Calculated properties

Within r2SCAN+rVV10, at 300 K with vibrations, La4Gd2Pb2C (space group I4/mmm) is found to have a vibrationally corrected r²SCAN volume at room temperature of 28.87 Å3/atom.